Task: estimate the WC result for the (001) face of Rb4OBr2 (space group No. 139) (8.5 Å film).
Answer: calculated lowest direct bandgap 1.045 eV

Task: estimate the rVV10 result for a freestanding sheet of TiS2I2 (space group No. 12) (1 layer).
Answer: calculated lowest direct bandgap 0.834 eV

Q: What does HISS+SOC give for Be2ZnTe3 (space group Cc)?
A: The calculated lowest direct bandgap is 3.226 eV.

Task: estimate the hybrid DFT (HSE06) result for the (110) face of ordered GeSe0.25Te0.75 (space group No. 13) (10.4 Å film) (remark: doubtful: the cells may differ in a second way, such as a distortion that only some of them made, so their differences needn't come from the stated change).
Answer: calculated lowest direct bandgap 1.296 eV

Q: What does DFT (PBEsol) give for KNa2P (space group Fm-3m)?
A: The calculated lowest direct bandgap is 0.999 eV.

Task: estimate the HISS result for the (010) face of SnAgScS3 (space group No. 63) (13.7 Å film).
Answer: calculated lowest direct bandgap 2.393 eV

Q: What does hybrid DFT (HSE06) give for the (11-20) surface of SrSn2As2 (space group R-3m) (8.4 Å film)?
A: The calculated lowest direct bandgap is 0.595 eV.

Task: estimate the hybrid DFT (HSE06) result for the (010) face of Al3GaP2Sb2 (space group No. 8) (6.2 Å film).
Answer: calculated lowest direct bandgap 0.874 eV

Q: What does GW (G0W0 from r2SCAN) give for a freestanding sheet of InSiTe3 (space group No. 162) (2 layers)?
A: The calculated lowest direct bandgap is 1.542 eV.

Task: estimate the HISS result for the (010) face of AuScCaTe3 (space group No. 11) (10.3 Å film).
Answer: calculated lowest direct bandgap 1.031 eV

Q: What does hybrid DFT (HSE06) give for the (11-20) surface of GaAlSe3 (space group R3c) (9.7 Å film) (remark: doubtful: the cells may differ in a second way, such as a distortion that only some of them made, so their differences needn't come from the stated change)?
A: The calculated lowest direct bandgap is 2.311 eV.

Q: What does HSE12 give for Si4C3Ge (space group No. 26)?
A: The calculated lowest direct bandgap is 1.566 eV.

Q: What does hybrid DFT (HSE06) give for the (10-10) face of PbCa2Br6 (space group No. 162) (6.3 Å film)?
A: The calculated lowest direct bandgap is 4.487 eV.

Task: estimate the DFT (r2SCAN) result for the (010) face of SnAg2Se3 (space group No. 43) (6.4 Å film).
Answer: calculated lowest direct bandgap 0.777 eV

Q: What does hybrid DFT (HSE06) give for the (010) face of ordered Cd0.75Hg0.25S (space group No. 31) (14.3 Å film)?
A: The calculated lowest direct bandgap is 2.010 eV.

Task: estimate the DFT (LDA) result for the (100) face of ScNaK2F6 (space group No. 87) (8.9 Å film).
Answer: calculated lowest direct bandgap 4.714 eV